Simulation summary

GFN1-xTB (tight binding) predicts that WZrSe4 (Cmm2) (remark: doubtful: it relaxed to a cell whose proportions differ from the given one's by over 8%) has a density of electronic states g(E) within roughly 0.2 eV on either side of the Fermi level of 0.504 states/eV per atom.